Calculated properties

MACE-MPA-0 (machine-learned potential) predicts that Sr2OI2 in Ibam, no. 72 ((100) biaxial strain, ε = -0.5%) has an energy relative to the unstrained cell of 0.190 meV/atom and a mean in-plane stress, positive in tension of -0.183 GPa.

rigid-ion Morse (force field) predicts that Mg2ZnO3 in P3m1, no. 156 ((0001) biaxial strain, ε = -0.8%) has an energy relative to the unstrained cell of 0.681 meV/atom and a mean in-plane stress, positive in tension of -1.191 GPa.

PET-OMat-S (machine-learned potential) predicts that ordered NaTa0.5Nb0.5O3 in R3, no. 146 (+1.5% biaxial strain in (0001), no Poisson relaxation) has an energy relative to the unstrained cell of 5.309 meV/atom and a mean in-plane stress, positive in tension of 4.079 GPa.

PET-OMAD-S (machine-learned potential) gives Ta2W in Fmmm, no. 69 (+0.75% [100] uniaxial strain) an energy relative to the unstrained cell of 0.379 meV/atom and a uniaxial stress, positive in tension of 0.949 GPa.

PBEsol predicts that ScInN2 in P3m1 (-3% biaxial strain in the (0001) plane, other dimensions held) has an energy relative to the unstrained cell of 31.64 meV/atom and a mean in-plane stress, positive in tension of -11.90 GPa.

PET-MAD-S 1.6 (machine-learned potential) predicts that YCd2 in P6/mmm (+4.5% biaxial strain in the (11-20) plane, other dimensions held) has an energy relative to the unstrained cell of 36.16 meV/atom and a mean in-plane stress, positive in tension of 4.806 GPa.

PET-OMat-S (machine-learned potential) predicts that ringwoodite (magnesium orthosilicate) (-3% biaxial strain in (001), no Poisson relaxation) has an energy relative to the unstrained cell of 24.29 meV/atom and a mean in-plane stress, positive in tension of -14.54 GPa.

PBE+D4 gives ordered Ga0.5Al0.5 in R-3m, no. 166 ((0001) biaxial strain, ε = -2%) (remark: doubtful: the k-mesh, or the interpolation on it, may be too coarse) an energy relative to the unstrained cell of 2.277 meV/atom and a mean in-plane stress, positive in tension of 0.604 GPa.

MACE-MPA-0 (machine-learned potential) predicts that IrPd2NiGe2 in P-4m2, no. 115 (-1.2% [100] uniaxial strain) has an energy relative to the unstrained cell of 0.340 meV/atom and a uniaxial stress, positive in tension of -0.584 GPa.

r2SCAN gives α-sodium molybdate ((001) biaxial strain, ε = +1%) an energy relative to the unstrained cell of 1.005 meV/atom and a mean in-plane stress, positive in tension of 1.175 GPa.

PET-OMat-S (machine-learned potential) gives RuCo2Ni2Si10 in R3m, no. 160 ((0001) biaxial strain, ε = +1.2%) an energy relative to the unstrained cell of 2.264 meV/atom and a mean in-plane stress, positive in tension of 2.218 GPa.

MACE-MPA-0 (machine-learned potential) gives ordered AlSb0.75P0.25 in P-43m, no. 215 (+3% uniaxial deformation along [111], cell otherwise fixed) an energy relative to the unstrained cell of 7.795 meV/atom and a uniaxial stress, positive in tension of 2.972 GPa.

PET-OMat-S (machine-learned potential) gives a two-dimensional crystal of HgGaSSe (-1% in-plane biaxial strain) an energy relative to the unstrained cell of 1.223 meV/atom and a mean in-plane stress, positive in tension of -0.723 N/m.

PET-OMat-S (machine-learned potential) gives GePbCSn in P3m1, no. 156 (+3% biaxial strain in (0001), no Poisson relaxation) an energy relative to the unstrained cell of 16.45 meV/atom and a mean in-plane stress, positive in tension of 3.339 GPa.

PW91 gives GeSi2 in P3m1, no. 156 (-3% [0001] uniaxial strain) an energy relative to the unstrained cell of 9.859 meV/atom and a uniaxial stress, positive in tension of -4.842 GPa.

PBEsol gives tetragonal germanium dioxide (-3.6% [001] uniaxial strain) an energy relative to the unstrained cell of 17.67 meV/atom and a uniaxial stress, positive in tension of -16.92 GPa.